DFT results

Compound	Symmetry	Case	Functional	Mean outward shift of the defect site's first shell of neighbours [Å]	Largest shift of a host atom [Å]
titanium nickel silicide (TiNiSi₄)	R3̄m	neutral titanium-on-silicon antisite defect (Ti_Si) (10-fold site), supercell size: 24 atoms	GGA-PBE	0.019	0.196